{"formula": "Heusler Ru2FeSi", "xc": "r²SCAN", "elongation of the equilibrium morphology": 1, "equilibrium crystal shape (ECS) flatness": 1, "area-averaged γ of the equilibrium crystal shape (ECS) [J m⁻²]": 2.58, "E_f of a 5 nm nanoparticle [eV atom⁻¹]": -0.197, "degree of sphericity of the equilibrium crystal habit": 0.94}